Calculated properties

## Pd4InAl3 [R3, #146]
r2SCAN results
interband part of Im ε(ω) at a photon energy of 0.5 eV: 20
interband part of Im ε(ω) at a photon energy of 0.75 eV: 57
interband part of Im ε(ω) at a photon energy of 1 eV: 34
interband part of Im ε(ω) at a photon energy of 1.25 eV: 28
interband part of Im ε(ω) at a photon energy of 1.5 eV: 26
interband part of Im ε(ω) at a photon energy of 2 eV: 16